Computed values

r2SCAN meta-GGA predicts that C2H8NO2P (P2_1/c, no. 14) has a r2SCAN-calculated gap in the absence of spin-orbit effects of 5.69 eV.

r2SCAN meta-GGA predicts that Na2(HPO3F)2·5H2O (C2/c, no. 15) has a r2SCAN-calculated gap in the absence of spin-orbit effects of 6.11 eV.

r2SCAN meta-GGA gives BaCuTaSe4 (P2_1/m, no. 11) a r2SCAN-calculated gap in the absence of spin-orbit effects of 1.27 eV.

r2SCAN meta-GGA gives Na2Pb2MgO6 (C2/m, no. 12) a r2SCAN-calculated gap in the absence of spin-orbit effects of 1.89 eV.

r2SCAN meta-GGA predicts that NaBe2GaF8 (C2/m, no. 12) has a r2SCAN-calculated gap in the absence of spin-orbit effects of 6.61 eV.

r2SCAN meta-GGA gives C10H10N4OS (P-1, no. 2) a r2SCAN-calculated gap in the absence of spin-orbit effects of 2.38 eV.

r2SCAN meta-GGA gives GaRhO3 (R-3, no. 148) a r2SCAN-calculated gap in the absence of spin-orbit effects of 1.77 eV.

r2SCAN meta-GGA predicts that BaAu2(SO4)4 (C2/m) has a r2SCAN-calculated gap in the absence of spin-orbit effects of 2.29 eV.

r2SCAN meta-GGA predicts that Tl2CaF8 (C2/m) has a r2SCAN-calculated gap in the absence of spin-orbit effects of 3.56 eV.

r2SCAN meta-GGA gives Cs2NaLiTe2 (Ibam) a r2SCAN-calculated gap in the absence of spin-orbit effects of 2.74 eV.

r2SCAN meta-GGA predicts that C15H15Br2Cu2N3O3 (P-1, no. 2) has a r2SCAN-calculated gap in the absence of spin-orbit effects of 1.20 eV.

r2SCAN meta-GGA predicts that C7H7NO6Zn (C2/c) has a r2SCAN-calculated gap in the absence of spin-orbit effects of 3.42 eV.

r2SCAN meta-GGA gives CaH2At2 (C2/m) a r2SCAN-calculated gap in the absence of spin-orbit effects of 3.81 eV.

r2SCAN meta-GGA predicts that rhodium phosphate (Imma, no. 74) has a r2SCAN-calculated gap in the absence of spin-orbit effects of 1.51 eV.

r2SCAN meta-GGA gives La3NS3 (Pnma, no. 62) a r2SCAN-calculated gap in the absence of spin-orbit effects of 1.66 eV.

r2SCAN meta-GGA predicts that CsLuNb6Cl18 (P-31c, no. 163) has a r2SCAN-calculated gap in the absence of spin-orbit effects of 1.08 eV.